Computed values

DFT-r2SCAN run on Si3N4 in P63/m, β-Si3N4-type structure, in tension along [2-1-13], other stresses relaxed finished: length of the most stretched Si–N bond at 12.5% tensile strain = 1.803 Å, length of the most stretched Si–N bond at 15% tensile strain = 1.825 Å, length of the most stretched Si–N bond at 17.5% tensile strain = 1.852 Å, length of the most stretched Si–N bond at 19.2% tensile strain = 1.875 Å, length of the most stretched Si–N bond at 20% tensile strain = 1.884 Å